{"compound": "gas-phase ligand exchange Ir(Me-amd)(CO)2 + Si2H6 → IrH(CO)2 + CH3NC(CH3)N(CH3)SiH2SiH3", "system": "Me-amd: N,N'-dimethylacetamidinate", "method": "ωB97X-D3(BJ)", "new Ir–H bond length in the first product [Å]": 1.54, "Mayer bond order of the first product's new iridium–hydrogen bond": 0.97, "Hirshfeld atomic charge of iridium in product 1 [e]": -0.01, "d(Si–N) of the new bond in the second product [Å]": 1.77, "Mayer bond order of the new Si-N bond in the second product": 1.12, "Hirshfeld partial charge on Si at the reaction center of the second product [e]": 0.25}
{"compound": "the gas-phase protolysis IrHF5 + H2 → IrH2F4 + HF", "method": "ωB97X-D3(BJ)", "remark": "a species has a lower, rearranged form", "new Ir–H bond length in the first product [Å]": 1.54, "Mayer bond order of the first product's new iridium–hydrogen bond": 0.81, "Hirshfeld atomic charge of iridium in product 1 [e]": 0.66}